Computed values

Compound, Case, Theory, Remark, Result
nitrogen atom bound to the bare cobalt(0001) surface, coverage of 1.19 nm⁻², RPBE, -, minimum N-Co distance between adsorbate N and surface Co 1.78 Å
"Co(CO)3(NO)/CoSi2(111), clean surface, Si-Co-Si trilayer termination", "molecular adsorbate, areal density 0.91 nm⁻²", rev-vdW-DF2, "at best metastable, as a reacted form is lower in r2SCAN+rVV10", minimum N-Co distance between adsorbate N and surface Co 1.90 Å
Me-amd adsorbed on Al/Co-terminated CoAl(110), "Me-amd: N,N'-dimethylacetamidinate", rev-vdW-DF2, -, "nearest surface Co distance from adsorbate N 1.93 Å; r_max(C–N), adsorbate-internal bonds 1.47 Å; intramolecular C–C bond length of the adsorbed species 1.51 Å"
SiI2N(C(CH3)(NCH3))(CH3) on CoSi(100) with mixed Co–Si termination, -, rev-vdW-DF2, -, "nearest surface Co distance from adsorbate N 1.94 Å; nearest surface Si distance from adsorbate N 2.12 Å; nearest surface Co distance from adsorbate Si 2.20 Å; nearest-neighbour distance from adsorbate Si to surface Si 2.64 Å; nearest surface Co distance from adsorbate I 2.67 Å; r_max(C–N), adsorbate-internal bonds 1.49 Å"